Simulation summary

junction between ZnO and MgxZn1−xO (x = 0.375), (10−10) orientation, at the in-plane lattice constant of GaN; HSE06 + spin-orbit coupling (remark: this method failed a lab check: barrier for holes); Ev(first layer) - Ev(second layer): 0.374 eV